With SevenNet-l3i5 (machine-learned potential), we obtain for a (110) slab of SnCoIrSc (space group F-43m) (4.4 Å thin film) a γ_surf of 1.15 J m-2.